francium rubidium bismuth hydride (Fr2RbBiH6) (space group Fm-3m) / PET-MAD-S 1.6 (machine-learned potential) / bulk modulus: 18 GPa